Computed values

compound & symmetry & method & result \\
\hline
Sc8Zr2ZnIn & #139 & GGA-PBEsol & heat of formation -0.13 eV atom⁻¹ \\
BaRhGeSi2 & #107 & PET-OMat-S (machine-learned potential) & C44 46.37 GPa; ν (Hill average) 0.335; longitudinal wave velocity of the polycrystalline aggregate 4.418 km/s; aggregate shear-wave velocity VS 2.200 km/s; ΘD (elastic) 269.2 K \\
ZnGa2SiN4 & #25 & optPBE-vdW & heat of formation -0.61 eV atom⁻¹ \\
BaSrCdBr6 & #44 & r²SCAN+SOC & volume 33.6 Å³ per atom \\